Calculated properties

Crystal	Case	Theory	Remark	E_B(Cu 2p3/2) (E_F = 0, calibrated to one experimental line) [eV]	Binding energy offset of the copper 2p3/2 photoemission peak from the substrate's own peak [eV]
bare Cu(111)	surface Cu atom (bonded to 9 Cu, and to Sn of the adsorbate; level with the adsorbate-free surface's top heavy atom; one of 3 alike) beside reacted Sn(NMe2)4 (split into C6H18N3Sn (on Cu) and C2H6N (on Cu)), coverage 0.67 per nm²	RPBE ΔSCF on r2SCAN+rVV10 geometries	its lab check passed, but had no case like this; other products may be lower	932.85	0.04